Simulation summary

HSE06 run on Y₂ScGa₉ intermetallic (P4/mmm), neutral Y interstitial, supercell of 24 atoms finished: density of states within about 0.4 eV of the Fermi level = 0.338 states/eV per atom
HSE06+D3(BJ) run on ordered Hf₀.₇₅Zr₀.₂₅S₁.₇₅Te₀.₂₅ (Pm), neutral H in an interstitial position, supercell of 24 atoms finished: density of states within about 0.4 eV of the Fermi level = 0.190 states/eV per atom
r²SCAN run on titanium tungsten silicide (TiW₄Si₁₀) (I4/mmm), Cr dopant on a W site (site 1 of 2), dopant: Cr, 25% finished: density of states within about 0.4 eV of the Fermi level = 0.190 states/eV per atom
PBEsol run on UNi₄Zn intermetallic (F4̄3m), Mg dopant on a Zn site, sublattice concentration 1/4 finished: density of states within about 0.4 eV of the Fermi level = 1.438 states/eV per atom
MS0 run on PdNiCuIn₂ intermetallic (P3m1), neutral antisite Cu on the Pd sublattice (next to 3 Cu, 5 In and 3 Ni), supercell of 30 atoms finished: density of states within about 0.4 eV of the Fermi level = 0.487 states/eV per atom
r²SCAN run on tungsten titanium vanadium oxide (WTiV₂O₈) (Cmmm), Fe dopant on a vanadium site, sublattice concentration 1/4 finished: density of states within about 0.4 eV of the Fermi level = 0.328 states/eV per atom, spin polarisation near the Fermi level = 32.78 %, net spin moment of the cell = 10.52 μB, largest spin moment on one atom = 3.942 μB
HSE06 run on vanadium nickel silicide (VNi₂Si₃) (P4̄m2), Mo dopant on a vanadium site, sublattice concentration 1/4 finished: density of states within about 0.4 eV of the Fermi level = 0.400 states/eV per atom
HSE06 run on strontium zinc germanide (SrZn₄Ge₃) (P4/mmm), Hf dopant on a Sr site, dopant: Hf, 25% finished: density of states within about 0.4 eV of the Fermi level = 0.197 states/eV per atom
PBEsol run on HfMnIrRh intermetallic (F4̄3m), neutral antisite Rh on the Mn sublattice, supercell of 32 atoms finished: density of states within about 0.4 eV of the Fermi level = 0.584 states/eV per atom, spin polarisation near the Fermi level = 16.93 %, net spin moment of the cell = 33.33 μB, largest spin moment on one atom = 3.822 μB
WC run on TaWNi12Ga2 (I4/mmm) finished: density of states within about 0.4 eV of the Fermi level = 0.558 states/eV per atom
r²SCAN run on HfCuSn intermetallic (P6₃mc), Ti dopant on a Hf site, sublattice concentration 1/12 finished: density of states within about 0.4 eV of the Fermi level = 0.367 states/eV per atom
PBEsol run on ordered Sr₀.₃₇₅Ca₀.₆₂₅ (Cmmm), La dopant on a Ca site (site 2 of 3), sublattice concentration 1/20 finished: density of states within about 0.4 eV of the Fermi level = 1.353 states/eV per atom
r²SCAN run on La5AuSn2 (Pbam), Sb substituting for Sn, 25% Sb finished: density of states within about 0.4 eV of the Fermi level = 0.958 states/eV per atom
r2SCAN+rVV10 run on CsCl-type CoSi finished: density of states within about 0.4 eV of the Fermi level = 0.492 states/eV per atom, spin polarisation near the Fermi level = -63.48 %, largest spin moment on one atom = 0.968 μB
BEEF-vdW run on L12 FeNi₃ finished: density of states within about 0.4 eV of the Fermi level = 0.878 states/eV per atom, spin polarisation near the Fermi level = -63.73 %, largest spin moment on one atom = 2.881 μB [lab value: ordered moment = 2.99 μB (Cu3Au type, for Fe, ordered state)]
r²SCAN run on Ti₄CoCu₃ intermetallic (I4mm), neutral missing Ti atom (site 2 of 3), supercell of 32 atoms finished: density of states within about 0.4 eV of the Fermi level = 0.869 states/eV per atom
rev-vdW-DF2 run on Zr3TiSb2As2 (P3m1), Y substituting for Zr (site 2 of 3), 1 in 12 finished: density of states within about 0.4 eV of the Fermi level = 0.431 states/eV per atom
LDA run on Al8C3N4 (R-3m), Cl substituting for C (4-fold site), 1 in 12 finished: density of states within about 0.4 eV of the Fermi level = 0.099 states/eV per atom
HSE06 run on Sr5Ga2Sn (Fmmm), neutral Sr vacancy (8-fold site), 32-atom cell finished: density of states within about 0.4 eV of the Fermi level = 0.568 states/eV per atom
r²SCAN run on Nb2Mn3Al (P63/mmc), Zr substituting for Nb, 1 in 12 (remark: doubtful) finished: density of states within about 0.4 eV of the Fermi level = 0.869 states/eV per atom, spin polarisation near the Fermi level = 2.03 %, net spin moment of the cell = 23.9 μB, largest spin moment on one atom = 3.238 μB
PBEsol run on PtAgBi2 (P-3m1) finished: density of states within about 0.4 eV of the Fermi level = 0.386 states/eV per atom
HSE06+D3(BJ) run on TaMo3Se8 (Pmm2) finished: density of states within about 0.4 eV of the Fermi level = 0.220 states/eV per atom
HSE06 run on MgHf₂Pd₉ intermetallic (P4/mmm) finished: density of states within about 0.4 eV of the Fermi level = 0.285 states/eV per atom
AM05 run on YPd₄Zn₈ intermetallic (C2/m), Cd dopant on a Zn site (12-fold site), sublattice concentration 1/16 finished: density of states within about 0.4 eV of the Fermi level = 0.440 states/eV per atom